Formula, Symmetry, Functional, Result
Y2Ni2SiC, Immm, r²SCAN, color coordinate L* 73; a* coordinate in CIELAB color space -6; b* value 0.00; chroma C* 6
MnCoSn4, I4/m, r²SCAN, worst-axis resistivity scaling figure of merit ρ0 × λ 43.0 ×10⁻¹⁶ Ω m²; transport spin polarization 87 %